Computed values

MgZrCoRh in P4mm, tetragonal | r2SCAN meta-GGA | V<sub>zz</sub> at the Mg nucleus -0.05 ×10²¹ V/m² | quadrupole asymmetry parameter for magnesium 0.00 | Mg quadrupolar coupling magnitude 0.232 MHz | position of the highest-frequency peak in the magnesium NQR spectrum 0.070 MHz | V<sub>zz</sub> at the Zr nucleus 2.31 ×10²¹ V/m² | quadrupole asymmetry parameter for zirconium 0.00
LaVON in P4/nmm, tetragonal | r2SCAN meta-GGA (remark: metallic, and in good metals electrons carry most of the heat) | bulk modulus divided by modulus of rigidity 3.16 | speed of longitudinal sound waves 5.81 km s⁻¹ | speed of sound (transverse waves) 2.74 km s⁻¹ | average elastic wave velocity v<sub>m</sub> 3.08 km s⁻¹ | Debye temperature 360 K | minimal lattice thermal conductivity (k<sub>min</sub>) 0.97 W m⁻¹ K⁻¹
Th2Zn17-type Y<sub>2</sub>Fe<sub>17</sub>N<sub>3</sub> | r2SCAN meta-GGA | volume 12.5 A^3/atom
Sc(NO3)2(OH)·3H2O in P-1 | r2SCAN+rVV10 | volume 9.4 A^3/atom
Co<sub>2</sub>Ni<sub>5</sub>Rh<sub>5</sub> in C2/m, monoclinic | r2SCAN meta-GGA | D(E<sub>F</sub>) 0.91 per eV per atom
SrCl<sub>2</sub>·6H<sub>2</sub>O in P321, trigonal | r2SCAN+rVV10 | mean Bader effective charge Q<sub>B</sub> of Sr 1.71 e | mean Bader effective charge Q<sub>B</sub> of O -1.25 e | mean Bader effective charge Q<sub>B</sub> of H 0.61 e | mean Bader effective charge Q<sub>B</sub> of Cl -0.75 e
SrMg<sub>5</sub>Ag<sub>2</sub> in Immm, orthorhombic | r2SCAN meta-GGA | optical dielectric constant (real part, 633 nm) -16 | imaginary part of the dielectric function at 633 nm 11
Li<sub>8</sub>PuO<sub>6</sub> in R-3, rhombohedral | r2SCAN+U | shortest Li–O bond length 1.88 Å | shortest Pu–O bond length 2.24 Å